Simulation summary

At the LDA level, polar orthorhombic (Pca21) HfO2 with Y on 6.25% of the cation sites and Ta on 6.25% of the cation sites (stress-free, one quasi-random Hf28Y2Ta2O64 cell, uniform polarization reversal through the tetragonal structure) (remark: the same calculation in r2SCAN+rVV10 missed its lab check; real films switch at far lower fields) shows an intrinsic coercive field from the path's steepest slope (forward) of 16.1 MV/cm and an intrinsic coercive field from the path's steepest slope (backward) of 16.8 MV/cm.

At the r2SCAN level, polar orthorhombic (Pca21) HfO2 with Y on 3.12% of the cation sites, Gd on 3.12% of the cation sites and compensating vacancies on 1.56% of the O sites (stress-free, one quasi-random Hf30YGdO63 cell, uniform polarization reversal with the polar and spacer layers swapping roles) (remark: the same calculation in r2SCAN+rVV10 missed its lab check; another path to the same state is lower; real films switch at far lower fields) shows an intrinsic coercive field from the path's steepest slope (forward) of 13.5 MV/cm and an intrinsic coercive field from the path's steepest slope (backward) of 11.5 MV/cm.

At the LDA level, samarium-doped ZrO2 in the polar Pca2_1 phase, Sm on 6.25% of cation sites with compensating V_O on 1.56% of O sites (cell relaxed to zero stress, single Zr30Sm2O63 SQS, all units switched together through Pbcm, oxygen penetrating the cation planes) (remark: the same calculation in r2SCAN+rVV10 missed its lab check; real films switch at far lower fields) shows an intrinsic coercive field from the path's steepest slope (forward) of 15.4 MV/cm and an intrinsic coercive field from the path's steepest slope (backward) of 14.7 MV/cm.

At the r2SCAN level, polar orthorhombic (Pca21) HfO2 with Lu on 3.12% of the cation sites and Ta on 3.12% of the cation sites (stress-free, one quasi-random Hf30LuTaO64 cell, uniform polarization reversal through the tetragonal structure) (remark: the same calculation in r2SCAN+rVV10 missed its lab check; real films switch at far lower fields) shows an intrinsic coercive field from the path's steepest slope (forward) of 19.8 MV/cm and an intrinsic coercive field from the path's steepest slope (backward) of 19.6 MV/cm.

At the r2SCAN level, Al,F-codoped polar orthorhombic HfO2 (Pca2₁) with Al on 12.5% of cation sites and F on 6.25% of anion sites (cell relaxed to zero stress, single Hf28Al4O60F4 SQS, all units switched together through Pbcm, oxygen penetrating the cation planes) (remark: the same calculation in r2SCAN+rVV10 missed its lab check; a more distorted form of the stress-free polar phase is lower; real films switch at far lower fields) shows an intrinsic coercive field from the path's steepest slope (forward) of 16.7 MV/cm and an intrinsic coercive field from the path's steepest slope (backward) of 16.7 MV/cm.

At the r2SCAN+rVV10 level, calcium-doped Hf0.5Zr0.5O2 in the polar Pca2_1 phase, Ca on 3.12% of cation sites with compensating V_O on 1.56% of O sites ((111) film, -2% biaxial strain, Zr16Hf15CaO63 SQS cell, homogeneous polarization switching via Pbcm with O crossing the cation planes) (remark: this method missed its lab check; real films switch at far lower fields) shows an intrinsic coercive field from the path's steepest slope (forward) of 15.8 MV/cm and an intrinsic coercive field from the path's steepest slope (backward) of 18.1 MV/cm.

According to PBEsol, polar orthorhombic (Pca21) HfO2 with Al on 6.25% of the cation sites, Si on 3.12% of the cation sites and compensating vacancies on 1.56% of the O sites (stress-free, one quasi-random Hf29Al2SiO63 cell, uniform polarization reversal through the tetragonal structure) (remark: the same calculation in r2SCAN+rVV10 missed its lab check; the tetragonal structure is distorted; real films switch at far lower fields) has an intrinsic coercive field from the path's steepest slope (forward) of 14.6 MV/cm and an intrinsic coercive field from the path's steepest slope (backward) of 8.2 MV/cm.

At the r2SCAN level, w-GaN:Gd with Gd at 8.33% of cation sites (+3% biaxially strained (0001) film, disorder represented by a single Ga44Gd4N48 SQS, concerted polarization flip through the flat-layered hexagonal structure) (remark: the same calculation in r2SCAN+rVV10 missed its lab check; real films switch at far lower fields) shows an intrinsic coercive field from the path's steepest slope (forward) of 31.6 MV/cm and an intrinsic coercive field from the path's steepest slope (backward) of 31.6 MV/cm.

At the LDA level, gadolinium-doped Hf0.5Zr0.5O2 in the polar Pca2_1 phase, Gd on 6.25% of cation sites with compensating V_O on 1.56% of O sites ((001)-oriented film at +1% epitaxial strain, biaxial, one Hf15Zr15Gd2O63 special quasirandom structure, uniform switching through the t-phase) (remark: the same calculation in r2SCAN+rVV10 missed its lab check; the tetragonal structure is no minimum here, so the path may pass by others; real films switch at far lower fields) shows an intrinsic coercive field from the path's steepest slope (forward) of 10.2 MV/cm and an intrinsic coercive field from the path's steepest slope (backward) of 8.7 MV/cm.

At the LDA level, polar orthorhombic (Pca21) ZrO2 with Sr on 6.25% of the cation sites and compensating vacancies on 3.12% of the O sites, with the dopants filling adjacent cation planes in turn, normal to the polar phase's c axis (stress-free, Zr30Sr2O62 cell, uniform polarization reversal with oxygen crossing the cation planes, through Pbcm) (remark: the same calculation in r2SCAN+rVV10 missed its lab check; real films switch at far lower fields) shows an intrinsic coercive field from the path's steepest slope (forward) of 16.4 MV/cm and an intrinsic coercive field from the path's steepest slope (backward) of 16.5 MV/cm.

According to r2SCAN+rVV10, polar orthorhombic (space group No. 29) ZrO2 co-substituted with Ga (3.12% of cation sites) and Sc (3.12% of cation sites) plus compensating O-site vacancies (1.56% of O sites) (stress-free, one Zr30GaScO63 SQS, homogeneous ferroelectric reversal along the tetragonal-mediated path) (remark: this method missed its lab check; real films switch at far lower fields) has an intrinsic coercive field from the path's steepest slope (forward) of 7.4 MV/cm and an intrinsic coercive field from the path's steepest slope (backward) of 5.1 MV/cm.

At the LDA level, wurtzite GaN with Sc on 25% of the cation sites ((0001) film at +3% biaxial strain, one quasi-random Ga36Sc12N48 cell, uniform polarization reversal through the layered hexagonal structure) (remark: the same calculation in r2SCAN+rVV10 missed its lab check; real films switch at far lower fields) shows an intrinsic coercive field from the path's steepest slope (forward) of 20.0 MV/cm and an intrinsic coercive field from the path's steepest slope (backward) of 19.9 MV/cm.

According to r2SCAN+rVV10, wurtzite AlN alloyed with Hf at 4.17% of the metal sites and C at 4.17% of the non-metal sites (fully relaxed, one Al46Hf2C2N46 SQS, uniform switching through the layered hexagonal (P6_3/mmc) structure) (remark: this method missed its lab check; real films switch at far lower fields) has an intrinsic coercive field from the path's steepest slope (forward) of 28.4 MV/cm and an intrinsic coercive field from the path's steepest slope (backward) of 26.9 MV/cm.

According to r2SCAN+rVV10, Ge-doped, O-deficient polar orthorhombic Pca2_1 ZrO2 with Ge on 6.25% of cation sites and uncompensated vacancies on 1.56% of O sites (stress-free, one Zr30Ge2O63 SQS, homogeneous ferroelectric reversal along the tetragonal-mediated path) (remark: this method missed its lab check; real films switch at far lower fields) has an intrinsic coercive field from the path's steepest slope (forward) of 8.2 MV/cm and an intrinsic coercive field from the path's steepest slope (backward) of 10.5 MV/cm.

According to LDA, polar orthorhombic (Pca21) ZrO2 with Y on 6.25% of the cation sites and Nb on 6.25% of the cation sites ((001) film at 0% biaxial strain, one quasi-random Zr28Y2Nb2O64 cell, uniform polarization reversal with oxygen crossing the cation planes, through Pbcm) (remark: the same calculation in r2SCAN+rVV10 missed its lab check; real films switch at far lower fields) has an intrinsic coercive field from the path's steepest slope (forward) of 14.6 MV/cm and an intrinsic coercive field from the path's steepest slope (backward) of 14.8 MV/cm.

At the r2SCAN+rVV10 level, polar orthorhombic (Pca21) ZrO2 with 12.5% Ce on the cation sites, the dopants clustered on neighbouring sites (homogeneous switching, Pca2_1 → Pbcm → Pca2_1 with O crossing the cation planes, stress-free Zr28Ce4O64 cell) (remark: this method missed its lab check; real films switch at far lower fields) shows an intrinsic coercive field from the path's steepest slope (forward) of 13.1 MV/cm and an intrinsic coercive field from the path's steepest slope (backward) of 13.1 MV/cm.

At the r2SCAN level, ZrO2 in space group Pca2₁ (No. 29) ((001) film, -2% biaxial strain, homogeneous switching via the tetragonal phase) (remark: the same calculation in r2SCAN+rVV10 missed its lab check; real films switch at far lower fields) shows an intrinsic coercive field from the path's steepest slope (forward) of 11.7 MV/cm and an intrinsic coercive field from the path's steepest slope (backward) of 11.7 MV/cm.

According to LDA, polar orthorhombic (space group No. 29) HfO2 co-substituted with Y (6.25% of cation sites) and Sc (6.25% of cation sites) plus compensating O-site vacancies (3.12% of O sites) (stress-free, one Hf28Y2Sc2O62 SQS, homogeneous ferroelectric reversal along the tetragonal-mediated path) (remark: the same calculation in r2SCAN+rVV10 missed its lab check; real films switch at far lower fields) has an intrinsic coercive field from the path's steepest slope (forward) of 9.1 MV/cm and an intrinsic coercive field from the path's steepest slope (backward) of 6.0 MV/cm.

According to PBEsol, polar orthorhombic (Pca21) HfO2 with uncompensated vacancies on 1.56% of the O sites ((111) film at +2% biaxial strain, Hf32O63 cell, uniform polarization reversal through the tetragonal structure) (remark: the same calculation in r2SCAN+rVV10 missed its lab check; real films switch at far lower fields) has an intrinsic coercive field from the path's steepest slope (forward) of 14.0 MV/cm and an intrinsic coercive field from the path's steepest slope (backward) of 15.3 MV/cm.

At the r2SCAN level, wurtzite GaN with Ca on 16.7% of the cation sites and Zr on 16.7% of the cation sites (stress-free, one quasi-random Ga32Ca8Zr8N48 cell, uniform polarization reversal through the layered hexagonal structure) (remark: the same calculation in r2SCAN+rVV10 missed its lab check; real films switch at far lower fields) shows an intrinsic coercive field from the path's steepest slope (forward) of 22.2 MV/cm and an intrinsic coercive field from the path's steepest slope (backward) of 22.7 MV/cm.

At the LDA level, 6.25% Ge-substituted polar orthorhombic ZrO2 (Pca21) with layer-by-layer dopant filling of adjacent cation planes normal to b (homogeneous switching, Pca2_1 → Pbcm → Pca2_1 with O crossing the cation planes, stress-free Zr30Ge2O64 cell) (remark: the same calculation in r2SCAN+rVV10 missed its lab check; real films switch at far lower fields) shows an intrinsic coercive field from the path's steepest slope (forward) of 16.9 MV/cm and an intrinsic coercive field from the path's steepest slope (backward) of 16.7 MV/cm.

According to LDA, scandium-doped Hf0.5Zr0.5O2 in the polar Pca2_1 phase, Sc on 6.25% of cation sites with compensating V_O on 1.56% of O sites ((111)-oriented film at -2% epitaxial strain, biaxial, one Hf15Zr15Sc2O63 special quasirandom structure, uniform switching through the t-phase) (remark: the same calculation in r2SCAN+rVV10 missed its lab check; real films switch at far lower fields) has an intrinsic coercive field from the path's steepest slope (forward) of 9.3 MV/cm and an intrinsic coercive field from the path's steepest slope (backward) of 8.9 MV/cm.

According to PBEsol, wurtzite AlN with Y on 8.33% of the cation sites (stress-free, one quasi-random Al44Y4N48 cell, uniform polarization reversal through the layered hexagonal structure) (remark: the same calculation in r2SCAN+rVV10 missed its lab check; real films switch at far lower fields) has an intrinsic coercive field from the path's steepest slope (forward) of 24.4 MV/cm and an intrinsic coercive field from the path's steepest slope (backward) of 24.3 MV/cm.

According to r2SCAN+rVV10, yttrium-doped ZrO2 in the polar Pca2_1 phase, Y on 6.25% of cation sites with compensating V_O on 1.56% of O sites (zero stress, single Zr30Y2O63 SQS cell, homogeneous polarization switching with polar and spacer layers interchanged) (remark: this method missed its lab check; real films switch at far lower fields) has an intrinsic coercive field from the path's steepest slope (forward) of 7.4 MV/cm and an intrinsic coercive field from the path's steepest slope (backward) of 5.7 MV/cm.